DFT results

Q: What does r2SCAN+rVV10 give for Pm-3m Cu3Au(100) on Pbca ZnAs(100) (remark: this method failed a lab check: work of separation)?
A: The work of separation W_sep is 1.91 J/m2.

Task: estimate the HSE06+SOC result for the ZnSTe (25% Te)/Ge interface (substrate: Ge(110)) (remark: this method failed a lab check: barrier for electrons).
Answer: CBM of Ge relative to ZnS0.75Te0.25 -0.031 eV